Computed values

We ran PET-MAD-S 1.6 (machine-learned potential) on In₃GaNSb₃ [Amm2, #38] and found that its isotropic shear modulus μ (Hill approximation) is 22.37 GPa, its Young's modulus (Voigt–Reuss–Hill average) is 58.98 GPa, its ν_VRH is 0.318, its empirically predicted hardness HV is 3.378 GPa, its longitudinal sound velocity vl (polycrystalline) is 3.761 km/s and its transverse sound velocity vt of the polycrystalline aggregate is 1.942 km/s.
We ran r2SCAN meta-GGA on high-temperature Ru₂Ge₃ (+0.75% biaxial strain in the (001) plane) and found that its hole effective mass mh* harmonically averaged over directions is 0.281 m_0, its energy relative to the unstrained structure is 1.682 meV atom⁻¹ and its average in-plane stress (tensile positive) is 2.488 GPa.
When InAl₃N₄ [Pm, #6] (+3% biaxial strain in the (001) plane) is calculated with GGA-PBE (remark: doubtful), the energy relative to the unstrained structure is 21.43 meV atom⁻¹.
We ran r2SCAN meta-GGA on Zn₃InAlO₆ [R3m, #160] (-1% uniaxial strain along [0001]) and found that its lowest optical phonon frequency at Γ (imaginary shown as negative) is 54.47 cm-1.